According to rev-vdW-DF2, CH2C(C)C(C)CH2 adsorbed on Ru(0001) already carrying 11.8 O adatoms per square nanometre (periodic surface cell of 1.02 square nanometres) (remark: this method missed its lab check on clean surfaces) has a formation energy referenced to gas-phase CH4 and H2 of 7.74 eV and a ΔΔE_ads vs. clean surface (positive = weaker binding) of 2.45 eV.